DD-RSH-CAM gives Li$_{Y}$ in bixbyite yttrium oxide (on the 8a site with 6 O neighbours at a mean 2.28 Å) a ZPL of the conduction-band-to-defect transition (initial charge state -1) of 4.48 eV, a d$_{FC}$ (electron capture, initial charge state -1) of 1.41 eV, an average vibrational quantum for electron capture by a centre of charge -1 of 50 meV, a lower bound on the electron–phonon coupling strength (Huang–Rhys S) for electron capture at defect charge -1 of 28.0, a configuration-coordinate crossing-point barrier for electron capture by the -1 charge state of 1.67 eV and a luminescence peak if a centre of charge -1 captures an electron radiatively of 3.07 eV.

DFT-HSE06 predicts that Hf on B's site in cubic BAs [F-43m] (remark: this method missed its lab check on levels) has a 0–0 transition energy for hole capture starting from charge state 0 of 1.38 eV, a relaxation energy E$_{rel}$ (hole capture, initial charge 0) of 0.56 eV, a mean phonon energy of the q → q + 1 hole-capture transition with q = 0 of 20 meV, a classical barrier ΔE$_b$ for non-radiative hole capture in the 0 charge state of 0.30 eV, a PL peak position for radiative hole capture by the 0 charge state of 0.82 eV and a 300 K emission peak width (FWHM) for capture of a VBM hole by the 0 charge state of 0.41 eV.

DFT-HSE06 gives Zn$_{Si}$ in hafnium silicate (HfSiO$_4$) [No. 141] a ZPL of the conduction-band-to-defect transition (initial charge state -1) of 5.59 eV, a d$_{FC}$ (electron capture, initial charge state -1) of 0.78 eV, an average vibrational quantum for electron capture by a centre of charge -1 of 83 meV, a lower bound on the electron–phonon coupling strength (Huang–Rhys S) for electron capture at defect charge -1 of 9.3, a configuration-coordinate crossing-point barrier for electron capture by the -1 charge state of 7.45 eV and a luminescence peak if a centre of charge -1 captures an electron radiatively of 4.81 eV.

r²SCAN with HSE06 band edges gives Ta$_{In}$ in ordered In$_{0.125}$Al$_{0.875}$N [No. 8] (an ordered alloy) a 0–0 transition energy for hole capture starting from charge state +1 of 3.47 eV, a relaxation energy E$_{rel}$ (hole capture, initial charge +1) of 0.76 eV, a mean phonon energy of the q → q + 1 hole-capture transition with q = +1 of 90 meV, a Huang–Rhys factor (lower bound) for hole capture in the +1 charge state of 8.4, a classical barrier ΔE$_b$ for non-radiative hole capture in the +1 charge state of 2.44 eV and a 300 K emission peak width (FWHM) for capture of a VBM hole by the +1 charge state of 0.63 eV.

DFT-HSE06 predicts that Ni$_{i}$ in molybdenite (molybdenum disulfide) [No. 194] (remark: a lower state may be missing; this method missed its lab check on levels) has a ZPL of the conduction-band-to-defect transition (initial charge state +1) of 0.96 eV, a d$_{FC}$ (electron capture, initial charge state +1) of 0.16 eV, an average vibrational quantum for electron capture by a centre of charge +1 of 38 meV, a lower bound on the electron–phonon coupling strength (Huang–Rhys S) for electron capture at defect charge +1 of 4.2, a configuration-coordinate crossing-point barrier for electron capture by the +1 charge state of 0.99 eV and a luminescence peak if a centre of charge +1 captures an electron radiatively of 0.80 eV.

r²SCAN with HSE06 band edges gives Bi$_{Ti}$ in anatase titanium dioxide [No. 141] (remark: this method missed its lab check on levels) a 0–0 transition energy for hole capture starting from charge state -1 of 2.28 eV, a relaxation energy E$_{rel}$ (hole capture, initial charge -1) of 0.73 eV, a mean phonon energy of the q → q + 1 hole-capture transition with q = -1 of 76 meV, a Huang–Rhys factor (lower bound) for hole capture in the -1 charge state of 9.5, a classical barrier ΔE$_b$ for non-radiative hole capture in the -1 charge state of 0.84 eV and a 300 K emission peak width (FWHM) for capture of a VBM hole by the -1 charge state of 0.58 eV.

DFT-HSE06 gives La$_{Ga}$ in alpha-gallium oxide [No. 167] a ZPL of the conduction-band-to-defect transition (initial charge state +1) of 3.98 eV, a d$_{FC}$ (electron capture, initial charge state +1) of 1.42 eV, an average vibrational quantum for electron capture by a centre of charge +1 of 69 meV, a lower bound on the electron–phonon coupling strength (Huang–Rhys S) for electron capture at defect charge +1 of 20.8, a configuration-coordinate crossing-point barrier for electron capture by the +1 charge state of 1.15 eV and a luminescence peak if a centre of charge +1 captures an electron radiatively of 2.55 eV.

r²SCAN with HSE06 band edges predicts that As$_{i}$ in ordered Hf$_{0.5}$Zr$_{0.5}$O$_2$ [No. 2] (an ordered alloy) (remark: a lower state may be missing) has a 0–0 transition energy for hole capture starting from charge state -3 of 4.02 eV, a relaxation energy E$_{rel}$ (hole capture, initial charge -3) of 0.99 eV, a mean phonon energy of the q → q + 1 hole-capture transition with q = -3 of 51 meV, a Huang–Rhys factor (lower bound) for hole capture in the -3 charge state of 19.4, a classical barrier ΔE$_b$ for non-radiative hole capture in the -3 charge state of 2.33 eV and a 300 K emission peak width (FWHM) for capture of a VBM hole by the -3 charge state of 0.61 eV.

r²SCAN+rVV10 with HSE06 band edges gives Cu$_{As}$ in arsenic triselenide (As$_2$Se$_3$) [No. 12] (on the 4i site with 6 Se neighbours at a mean 2.68 Å) (remark: this method missed its lab check on levels) a 0–0 transition energy for hole capture starting from charge state -2 of 0.60 eV.

DD-RSH-CAM predicts that Ba on Hf's site in HfO2 [Pca21] has a ZPL of the conduction-band-to-defect transition (initial charge state -1) of 4.88 eV, a d$_{FC}$ (electron capture, initial charge state -1) of 1.50 eV, an average vibrational quantum for electron capture by a centre of charge -1 of 71 meV, a lower bound on the electron–phonon coupling strength (Huang–Rhys S) for electron capture at defect charge -1 of 21.2, a configuration-coordinate crossing-point barrier for electron capture by the -1 charge state of 1.90 eV and a luminescence peak if a centre of charge -1 captures an electron radiatively of 3.38 eV.

DD-RSH-CAM gives Mg on Si's site in 4H-SiC [P63mc] (on the 2a site with 4 C neighbours at a mean 1.88 Å) (remark: a lower state may be missing) a ZPL of the conduction-band-to-defect transition (initial charge state -1) of 1.96 eV, a d$_{FC}$ (electron capture, initial charge state -1) of 0.34 eV, an average vibrational quantum for electron capture by a centre of charge -1 of 81 meV, a lower bound on the electron–phonon coupling strength (Huang–Rhys S) for electron capture at defect charge -1 of 4.2, a configuration-coordinate crossing-point barrier for electron capture by the -1 charge state of 1.95 eV and a luminescence peak if a centre of charge -1 captures an electron radiatively of 1.62 eV.

r²SCAN+rVV10 with HSE06 band edges gives Bi on In's site in zinc-blende InP [F-43m] a 0–0 transition energy for hole capture starting from charge state 0 of 0.76 eV, a relaxation energy E$_{rel}$ (hole capture, initial charge 0) of 0.21 eV, a mean phonon energy of the q → q + 1 hole-capture transition with q = 0 of 28 meV, a Huang–Rhys factor (lower bound) for hole capture in the 0 charge state of 7.7, a classical barrier ΔE$_b$ for non-radiative hole capture in the 0 charge state of 0.36 eV and a 300 K emission peak width (FWHM) for capture of a VBM hole by the 0 charge state of 0.26 eV.

r²SCAN+rVV10 with HSE06 band edges predicts that Li$_{W}$ in 2H-tungsten disulfide [No. 194] has a 0–0 transition energy for hole capture starting from charge state -2 of 1.01 eV, a relaxation energy E$_{rel}$ (hole capture, initial charge -2) of 0.04 eV and a 300 K emission peak width (FWHM) for capture of a VBM hole by the -2 charge state of 0.11 eV.

r²SCAN with HSE06 band edges predicts that Sb$_{Be}$ in wurtzite beryllium oxide [No. 186] has a 0–0 transition energy for hole capture starting from charge state 0 of 6.08 eV, a relaxation energy E$_{rel}$ (hole capture, initial charge 0) of 1.44 eV, a mean phonon energy of the q → q + 1 hole-capture transition with q = 0 of 87 meV, a Huang–Rhys factor (lower bound) for hole capture in the 0 charge state of 16.6, a classical barrier ΔE$_b$ for non-radiative hole capture in the 0 charge state of 3.73 eV and a 300 K emission peak width (FWHM) for capture of a VBM hole by the 0 charge state of 0.86 eV.

DD-RSH-CAM gives Fe$_{Al}$ in aluminum nitride (AlN) (remark: this method missed its lab check on levels) a 0–0 transition energy for hole capture starting from charge state -1 of 4.20 eV, a relaxation energy E$_{rel}$ (hole capture, initial charge -1) of 0.81 eV, a mean phonon energy of the q → q + 1 hole-capture transition with q = -1 of 87 meV, a Huang–Rhys factor (lower bound) for hole capture in the -1 charge state of 9.3, a classical barrier ΔE$_b$ for non-radiative hole capture in the -1 charge state of 3.55 eV and a PL peak position for radiative hole capture by the -1 charge state of 3.39 eV.

DFT-HSE06 gives Ar$_{i}$ in zinc oxide (ZnO) (remark: a lower state may be missing; the carriers may be the host's own; this method missed its lab check on levels) a ZPL of the conduction-band-to-defect transition (initial charge state +1) of 1.91 eV, a d$_{FC}$ (electron capture, initial charge state +1) of 0.91 eV, an average vibrational quantum for electron capture by a centre of charge +1 of 52 meV, a lower bound on the electron–phonon coupling strength (Huang–Rhys S) for electron capture at defect charge +1 of 17.3, a configuration-coordinate crossing-point barrier for electron capture by the +1 charge state of 0.28 eV and a luminescence peak if a centre of charge +1 captures an electron radiatively of 1.00 eV.

r²SCAN+rVV10 with HSE06 band edges predicts that Ta$_{Ge}$ in cristobalite-like germanium diselenide [No. 122] (remark: this method missed its lab check on levels) has a ZPL of the conduction-band-to-defect transition (initial charge state +1) of 1.28 eV, a d$_{FC}$ (electron capture, initial charge state +1) of 0.14 eV and a full width at half maximum of the emission band at 300 K for electron capture at charge +1 of 0.20 eV.

r²SCAN with HSE06 band edges gives Cr$_{i}$ in cubic scandium oxide (remark: a lower state may be missing; an unsure finite-size correction; a charge may not be stable) a 0–0 transition energy for hole capture starting from charge state +2 of 3.19 eV, a relaxation energy E$_{rel}$ (hole capture, initial charge +2) of 0.90 eV, a mean phonon energy of the q → q + 1 hole-capture transition with q = +2 of 69 meV, a Huang–Rhys factor (lower bound) for hole capture in the +2 charge state of 13.0, a classical barrier ΔE$_b$ for non-radiative hole capture in the +2 charge state of 1.45 eV and a 300 K emission peak width (FWHM) for capture of a VBM hole by the +2 charge state of 0.63 eV.

r²SCAN with HSE06 band edges gives Cr$_{Al}$ in magnesium aluminate spinel [No. 227] (remark: this method missed its lab check on levels) a ZPL of the conduction-band-to-defect transition (initial charge state +1) of 5.31 eV, a d$_{FC}$ (electron capture, initial charge state +1) of 1.03 eV, an average vibrational quantum for electron capture by a centre of charge +1 of 86 meV, a lower bound on the electron–phonon coupling strength (Huang–Rhys S) for electron capture at defect charge +1 of 12.0, a configuration-coordinate crossing-point barrier for electron capture by the +1 charge state of 4.43 eV and a full width at half maximum of the emission band at 300 K for electron capture at charge +1 of 0.73 eV.

DFT-HSE06 gives Br$_{N}$ in h-boron nitride [No. 194] a ZPL of the conduction-band-to-defect transition (initial charge state +1) of 3.19 eV, a d$_{FC}$ (electron capture, initial charge state +1) of 1.28 eV, an average vibrational quantum for electron capture by a centre of charge +1 of 64 meV, a lower bound on the electron–phonon coupling strength (Huang–Rhys S) for electron capture at defect charge +1 of 19.9, a configuration-coordinate crossing-point barrier for electron capture by the +1 charge state of 0.71 eV and a luminescence peak if a centre of charge +1 captures an electron radiatively of 1.90 eV.

DFT-HSE06 predicts that Ti on Li's site in ferroelectric LiTaO3 [R3c] (remark: this method missed its lab check on levels) has a 0–0 transition energy for hole capture starting from charge state +2 of 3.71 eV, a relaxation energy E$_{rel}$ (hole capture, initial charge +2) of 1.17 eV, a mean phonon energy of the q → q + 1 hole-capture transition with q = +2 of 75 meV, a Huang–Rhys factor (lower bound) for hole capture in the +2 charge state of 15.7, a classical barrier ΔE$_b$ for non-radiative hole capture in the +2 charge state of 1.37 eV and a PL peak position for radiative hole capture by the +2 charge state of 2.53 eV.

r²SCAN with HSE06 band edges predicts that B$_{i}$ in disilicon dinitride oxide (Si$_2$ON$_2$) [No. 36] (remark: a lower state may be missing) has a 0–0 transition energy for hole capture starting from charge state -1 of 3.39 eV, a relaxation energy E$_{rel}$ (hole capture, initial charge -1) of 0.82 eV, a mean phonon energy of the q → q + 1 hole-capture transition with q = -1 of 94 meV, a classical barrier ΔE$_b$ for non-radiative hole capture in the -1 charge state of 2.02 eV and a 300 K emission peak width (FWHM) for capture of a VBM hole by the -1 charge state of 0.67 eV.

DFT-HSE06 gives Ag$_{Ga}$ in CuAu-ordered Ga$_{0.5}$Al$_{0.5}$As [No. 115] (an ordered alloy) a ZPL of the conduction-band-to-defect transition (initial charge state -1) of 1.04 eV, a d$_{FC}$ (electron capture, initial charge state -1) of 0.13 eV, an average vibrational quantum for electron capture by a centre of charge -1 of 32 meV, a lower bound on the electron–phonon coupling strength (Huang–Rhys S) for electron capture at defect charge -1 of 4.1, a configuration-coordinate crossing-point barrier for electron capture by the -1 charge state of 1.57 eV and a luminescence peak if a centre of charge -1 captures an electron radiatively of 0.91 eV.

DD-RSH-CAM predicts that Zr on Ga's site in GaAl7N8 [Cm] (an ordered alloy) (remark: a lower state may be missing; this method missed its lab check on levels) has a 0–0 transition energy for hole capture starting from charge state 0 of 5.14 eV, a relaxation energy E$_{rel}$ (hole capture, initial charge 0) of 0.81 eV, a mean phonon energy of the q → q + 1 hole-capture transition with q = 0 of 80 meV, a Huang–Rhys factor (lower bound) for hole capture in the 0 charge state of 10.2, a classical barrier ΔE$_b$ for non-radiative hole capture in the 0 charge state of 5.74 eV and a PL peak position for radiative hole capture by the 0 charge state of 4.33 eV.

r²SCAN with HSE06 band edges predicts that interstitial As in cubic SrTiO3 [Pm-3m] (remark: a lower state may be missing) has a 0–0 transition energy for hole capture starting from charge state -1 of 2.68 eV, a relaxation energy E$_{rel}$ (hole capture, initial charge -1) of 0.68 eV, a mean phonon energy of the q → q + 1 hole-capture transition with q = -1 of 65 meV, a Huang–Rhys factor (lower bound) for hole capture in the -1 charge state of 10.5, a classical barrier ΔE$_b$ for non-radiative hole capture in the -1 charge state of 1.47 eV and a 300 K emission peak width (FWHM) for capture of a VBM hole by the -1 charge state of 0.54 eV.

DD-RSH-CAM predicts that Pd$_{i}$ in tetragonal zirconia (remark: a lower state may be missing; this method missed its lab check on levels) has a 0–0 transition energy for hole capture starting from charge state +1 of 3.48 eV, a relaxation energy E$_{rel}$ (hole capture, initial charge +1) of 1.66 eV, a mean phonon energy of the q → q + 1 hole-capture transition with q = +1 of 55 meV, a Huang–Rhys factor (lower bound) for hole capture in the +1 charge state of 30.0, a classical barrier ΔE$_b$ for non-radiative hole capture in the +1 charge state of 0.50 eV and a PL peak position for radiative hole capture by the +1 charge state of 1.82 eV.

DFT-HSE06 gives Sb$_{Se}$ in hexagonal cadmium selenide (remark: not checked against measurements) a ZPL of the conduction-band-to-defect transition (initial charge state 0) of 0.67 eV, a d$_{FC}$ (electron capture, initial charge state 0) of 0.36 eV, an average vibrational quantum for electron capture by a centre of charge 0 of 18 meV, a lower bound on the electron–phonon coupling strength (Huang–Rhys S) for electron capture at defect charge 0 of 20.3 and a configuration-coordinate crossing-point barrier for electron capture by the 0 charge state of 0.07 eV.

DD-RSH-CAM gives Zr$_{Li}$ in ferroelectric lithium niobate [No. 161] a 0–0 transition energy for hole capture starting from charge state +2 of 5.00 eV, a relaxation energy E$_{rel}$ (hole capture, initial charge +2) of 0.80 eV, a mean phonon energy of the q → q + 1 hole-capture transition with q = +2 of 96 meV, a Huang–Rhys factor (lower bound) for hole capture in the +2 charge state of 8.3, a classical barrier ΔE$_b$ for non-radiative hole capture in the +2 charge state of 5.50 eV and a PL peak position for radiative hole capture by the +2 charge state of 4.20 eV.

DD-RSH-CAM gives Ti$_{i}$ in α-aluminum fluoride (remark: a lower state may be missing; this method missed its lab check on levels) a ZPL of the conduction-band-to-defect transition (initial charge state +3) of 9.24 eV, a d$_{FC}$ (electron capture, initial charge state +3) of 1.90 eV, an average vibrational quantum for electron capture by a centre of charge +3 of 69 meV, a lower bound on the electron–phonon coupling strength (Huang–Rhys S) for electron capture at defect charge +3 of 27.4, a configuration-coordinate crossing-point barrier for electron capture by the +3 charge state of 7.07 eV and a luminescence peak if a centre of charge +3 captures an electron radiatively of 7.34 eV.

DFT-HSE06 gives Cd$_{Ge}$ in zinc-blende Ge$_{0.5}$Si$_{0.5}$ [No. 216] (remark: a charge may not be stable) a ZPL of the conduction-band-to-defect transition (initial charge state 0) of 0.56 eV, a d$_{FC}$ (electron capture, initial charge state 0) of 0.13 eV, an average vibrational quantum for electron capture by a centre of charge 0 of 40 meV, a lower bound on the electron–phonon coupling strength (Huang–Rhys S) for electron capture at defect charge 0 of 3.3, a configuration-coordinate crossing-point barrier for electron capture by the 0 charge state of 0.35 eV and a luminescence peak if a centre of charge 0 captures an electron radiatively of 0.43 eV.

r²SCAN with HSE06 band edges predicts that Pt$_{i}$ in bixbyite indium oxide (remark: a lower state may be missing; an unsure finite-size correction; a charge may not be stable) has a 0–0 transition energy for hole capture starting from charge state +3 of 1.31 eV, a relaxation energy E$_{rel}$ (hole capture, initial charge +3) of 1.18 eV, a mean phonon energy of the q → q + 1 hole-capture transition with q = +3 of 38 meV, a Huang–Rhys factor (lower bound) for hole capture in the +3 charge state of 31.4 and a classical barrier ΔE$_b$ for non-radiative hole capture in the +3 charge state of 0.00 eV.

DFT-HSE06 gives Co$_{Ge}$ in α-germanium telluride [No. 160] (remark: this method missed its lab check on levels) a ZPL of the conduction-band-to-defect transition (initial charge state 0) of 0.53 eV, a d$_{FC}$ (electron capture, initial charge state 0) of 0.10 eV, a luminescence peak if a centre of charge 0 captures an electron radiatively of 0.43 eV and a full width at half maximum of the emission band at 300 K for electron capture at charge 0 of 0.17 eV.